According to GGA-PBEsol, NdNi2Al5 (Immm) has a formation energy of -0.58 eV per atom.
At the EV93 level, Xe (xenon) (P6$_{3}$/mmc) (at 3 GPa) shows a hole mass (harmonic mean over directions) of 1.158 m_e.
At the GGA-PBEsol level, Mn$_{3}$S$_{2}$Te (P6$_{3}$mc) shows a net magnetic moment of 2.42 μB per atom.
According to r2SCAN meta-GGA, Al$_{2}$Se$_{3}$ (aluminium selenide) (Pna2$_{1}$) (+1.6% uniaxial strain along [100]) has a longest distance from Se to its first shell of neighbours of 3.242 Å and a mean transverse strain of -0.335 %.
As measured, TiS2 (C6, P-3m1) has an optical gap of 0.7 eV (298 K, Ti1+xS2, x near 0). According to r2SCANh, cubic TiS2 (Fd-3m) has a computed band gap of 0.29 eV.
At the WC level, Cd$_{2}$Zn$_{4}$S$_{5}$Se (P3m1) shows a computed smallest direct gap of 0.689 eV.
At the PET-MAD-S 1.6 (machine-learned potential) level, Rb$_{2}$K$_{2}$AgAuSb$_{2}$ (Pm) shows a shear modulus (Hill average) of 9.18 GPa, a Young's modulus (Hill average) of 23.54 GPa, a Poisson's ratio (Hill average) of 0.282, a longitudinal speed of sound in a polycrystal of 2.561 km/s, a transverse speed of sound in a polycrystal of 1.411 km/s and an elastic Debye temperature of 141.9 K.
According to DFT-LDA, CoNiP (P4/nmm) (-1.5% biaxial strain in the (100) plane) (remark: doubtful: the average over energy may be far from the value at the Fermi level itself, and can even change the other way) has a density of states within about 0.2 eV of the Fermi level of 0.208 states/eV per atom.